We ran GGA-PBEsol on the (11-21) surface of Ti6CO2 [P-31m] and found that its surface energy is 2.05 J/m².